With DFT (LDA), we obtain for FePtAl2 (#123) a lowest zone-center optical phonon frequency (negative if imaginary) of 137.3 cm^-1. Calculations on ordered Ca2Sn0.5Ge0.5S3 (#12) with SevenNet-l3i5 (machine-learned potential) yield a lowest zone-center optical phonon frequency (negative if imaginary) of -108.6 cm^-1. With SevenNet-l3i5 (machine-learned potential), we obtain for Ca2CdCuO4 (#65) a lowest zone-center optical phonon frequency (negative if imaginary) of -102.3 cm^-1. Calculations on KNaZn3O4 (#8) with MACE-MPA-0 (machine-learned potential) yield a lowest zone-center optical phonon frequency (negative if imaginary) of 86.21 cm^-1. With rVV10, we obtain for C4H6N2Te2Ge (#59) a lowest zone-center optical phonon frequency (negative if imaginary) of 17.21 cm^-1. Calculations on AuPdNiGa (#47) with DFT-PBEsol (remark: doubtful: it relaxed to a cell whose proportions differ from the given one's by over 8%) yield a lowest zone-center optical phonon frequency (negative if imaginary) of 84.15 cm^-1, a power reflection coefficient at 589 nm of 63.81 %, an index of refraction n for 589 nm light of 2.966, an imaginary refractive index (589 nm) of 4.129, an index of refraction n for 193 nm light of 1.541 and an imaginary refractive index (193 nm) of 1.861. Calculations on Fe4Co3MnB4 (Amm2) with PET-OMat-S (machine-learned potential) yield a lowest zone-center optical phonon frequency (negative if imaginary) of 159.6 cm^-1. Calculations on ZrPt2 (#71) with DFT-HSE06 yield a lowest zone-center optical phonon frequency (negative if imaginary) of 86.54 cm^-1. With MACE-MPA-0 (machine-learned potential), we obtain for CrTi2HfN4 (#160) a lowest zone-center optical phonon frequency (negative if imaginary) of 101.7 cm^-1. With DFT-r2SCAN, we obtain for Ga2NSb (#156) a lowest zone-center optical phonon frequency (negative if imaginary) of 59.92 cm^-1. With PET-OMat-S (machine-learned potential), we obtain for CdSnS2 (Pmmm) a lowest zone-center optical phonon frequency (negative if imaginary) of -51.78 cm^-1. Calculations on C24H15F6O8PSe8 (#2) with SevenNet-l3i5+D3(BJ) (machine-learned potential) yield a lowest zone-center optical phonon frequency (negative if imaginary) of -812.0 cm^-1.